formula & space group & case & method & remark & result \\
\hline
Ni5Al3 & Cmmm & Ag substituting for Ni (next to 6 Al and 7 Ni), 1 in 20 & HSE06 & - & DOS within ~0.4 eV of EF 0.321 states/eV per atom \\
Pd7Ni5 & - & thin film exposing the (100) face, with a thickness of about 11 Å & BEEF-vdW & - & DOS within ~0.2 eV of EF 1.504 states/eV per atom; DOS spin polarization near EF -70.82 %; maximum local spin moment 0.856 μ_B \\
LiCl & P63/mmc & neutral H interstitial, 48-atom cell & r2SCAN & - & calculated highest occupied to lowest unoccupied eigenvalue gap 2.961 eV \\
tetragonal Mg2TiRh4In & P4/mmm & Sn_In, 1/4 substitution & PBEsol & - & substitutional energy -0.57 eV \\
CoAs2O6 & P-31m & (11-20) surface, 9.6 Å film & PBEsol & not the ground state & maximum local spin moment 2.554 μ_B \\
rhombohedral Zr3VSe8 & R-3m & - & rVV10 & - & volume per atom 25.5 A^3/atom \\
CuMn4GaSe8 & I-4m2 & neutral Ga-on-Mn antisite, 28-atom cell & PBEsol+DMFT & - & max. long-lived d moment (PM state) 3.979 μ_B; maximum instantaneous local moment of a d shell 4.096 μ_B \\
tetragonal Cs2Rb2OAt2 & I4/mmm & - & HSE06 & - & lattice parameter along the a axis 5.784 Å; unit cell dimension c 19.28 Å; ρ 4.492 g/cm^3; ⟨dNN⟩ 3.128 Å; shortest nearest-neighbor distance 2.749 Å \\
Cs6AlSb3 & P21/m & (010) surface, 9.7 Å film & HSE12s & - & electron affinity 1.77 eV \\
trigonal GaAl5As5Sb & P3m1 & V_As⁰ (site 2 of 5), 48-atom cell, μi = μi(pure element) & LDA & doubtful: it includes the strain energy of another functional's geometry & E_f 3.07 eV \\
mitrofanovite Pt3Te4 & R-3m & Nb_Pt (next to 6 Te), 1/12 substitution & PET-OMat-S (machine-learned potential) & - & substitutional energy 1.12 eV \\
Rb3TaSe2Po2 & Fmm2 & (110) surface, 17.0 Å film & HSE06 & - & ionisation energy 5.15 eV \\
orthorhombic Mn4PdNi5 & Pmmm & - & HSE12 & doubtful: it relaxed to a cell whose proportions differ from the given one's by over 8% & total magnetic moment per atom 2.11 Bohr magnetons per atom \\
orthorhombic MgZn6O7 & Imm2 & V_O⁰ (site 3 of 4), supercell of 28 atoms & DD-r2SCANH & - & calculated widest gap in the density of states around EF 3.190 eV; calculated highest occupied to lowest unoccupied eigenvalue gap 3.190 eV \\
trigonal Sn3PtS4Se4 & P3m1 & Ga_Sn (site 1 of 3), 1/9 substitution & r2SCAN+rVV10 & - & lattice parameter along the a axis 3.697 Å; unit cell dimension c 23.10 Å; ⟨d⟩ from the doped site to its 6 NNs 2.591 Å; relative change in mean atomic volume -2.348 % \\
Ti3MoGa2 & Cmmm & - & r2SCAN & - & DOS within ~0.2 eV of EF 0.356 states/eV per atom \\
rhombohedral LaYSbTe & R3m & V_Y⁰, 28-atom cell, μi = μi(pure element) & PET-OMAD-S (machine-learned potential) & - & E_f 2.72 eV \\
triclinic ordered MoSe1.5Te0.5 & P-1 & - & HSE06+D3(BJ) & - & ΔEf -0.55 eV per atom \\
D022 TiAl3 & - & Mo_Ti, 1/9 substitution & HSE06 & - & substitutional energy 0.06 eV \\
monoclinic NaY2AgSe4 & P2/m & Co_Ag, 1/4 substitution & LDA & doubtful: it includes the strain energy of another functional's geometry & substitutional energy 1.29 eV \\
ErVO4 & I41/a & (001) surface, 11.0 Å film & HSE06 & - & total magnetic moment per atom 0.50 Bohr magnetons per atom \\
L12 VCo3 & - & Ga_Co, 1/24 substitution & PBEsol & - & substitutional energy -0.19 eV \\
brownmillerite-type Ca2Al2O5 & - & Zr_Al (4-fold site), 1/8 substitution & r2SCAN & - & substitutional energy 2.03 eV \\
monoclinic Ca3N2 & C2/m & (100) facet, 4.9 Å thin film & PBEsol & - & γ_surf 0.92 J/m^2 \\
trigonal Ta2W4CN5 & P3m1 & Ti_W (site 1 of 4), 25% Ti doping & TPSS & - & DOS within ~0.4 eV of EF 0.328 states/eV per atom \\
tetragonal CaMg4La5 & P4/mmm & (110) facet, 11.1 Å thin film & PBEsol & doubtful & DOS within ~0.2 eV of EF 1.279 states/eV per atom \\
monoclinic K2CdSbH & P21/m & - & PET-OMAD-S (machine-learned potential) & - & volume per atom 28.2 A^3/atom \\
monoclinic SnGe11 & Pm & V_Ge⁰ (site 11 of 11), tin-rich, 24 atoms/cell & HSE06 & doubtful: it includes the strain energy of another functional's geometry & E_f 2.78 eV \\
monoclinic Ga5Al7 & C2/m & V_Al⁰ (next to 8 Al and 4 Ga), supercell of 36 atoms & HSE06 & - & DOS within ~0.4 eV of EF 0.331 states/eV per atom \\
orthorhombic V4NiGa & Cmmm & - & r2SCAN+rVV10 & - & ΔEf -0.25 eV per atom \\
tetragonal TiNiGe2 & P4/nmm & - & r2SCAN & doubtful: it includes the strain energy of another functional's geometry & ΔEf -0.44 eV per atom \\
PtFeO2 & R-3m & (11-20) surface, 6.9 Å film & PBEsol+DMFT & - & max. long-lived d moment (PM state) 4.735 μ_B; maximum instantaneous local moment of a d shell 4.761 μ_B \\